{"formula": "hexagonal La2O3", "sg": "P-3m1", "case": "Bi on La's site, charge +1, spin 1/2, about C3v symmetry, nucleus: La with 7 O at 2.37 to 2.77 Å, 4.67 Å from the atom with the most spin, mean of 3 alike", "xc": "PBEsol on HSE06 geometries", "remark": "this charge is never the stable one; the isotropic part lacks core polarization", "¹³⁹La Fermi contact hyperfine coupling [MHz]": 15.9, "anisotropic HF constant b of ¹³⁹La (defined by A∥ = a + 2b) [MHz]": 1.03}
{"formula": "zircon-type HfSiO4", "case": "La_{Hf}-P_{Si}, charge -1, spin 1/2, about C1 symmetry, nucleus: La with 8 O at 2.31 to 2.49 Å, part of the defect, 3.84 Å from the atom with the most spin", "xc": "DD-PBE0 on HSE06 geometries", "remark": "this charge is never the stable one; the isotropic part lacks core polarization", "¹³⁹La Fermi contact hyperfine coupling [MHz]": 3.35, "anisotropic HF constant b of ¹³⁹La (defined by A∥ = a + 2b) [MHz]": 0.39}
{"formula": "ferroelectric orthorhombic HfO2", "case": "La_{Hf}-La_{Hf}, charge -1, spin 1/2, about C1 symmetry, nucleus: La with 8 O at 2.21 to 3.02 Å, part of the defect, 4.72 Å from the atom with the most spin", "xc": "r2SCAN on HSE06 geometries", "remark": "this charge is never the stable one; the defect's images may have set the spin's place; the electron may be partly the host's own; the isotropic part lacks core polarization", "¹³⁹La Fermi contact hyperfine coupling [MHz]": 36.9, "anisotropic HF constant b of ¹³⁹La (defined by A∥ = a + 2b) [MHz]": 18.4}
{"formula": "sapphire (Al2O3)", "case": "Ga_{Al}-La_{Al}, charge +2, spin 1, about C1 symmetry, nucleus: La with 10 O at 2.14 to 3.01 Å, part of the defect, 4.19 Å from the atom with the most spin", "xc": "PBEsol on HSE06 geometries", "remark": "the isotropic part lacks core polarization", "¹³⁹La Fermi contact hyperfine coupling [MHz]": 9.77, "anisotropic HF constant b of ¹³⁹La (defined by A∥ = a + 2b) [MHz]": 21.8}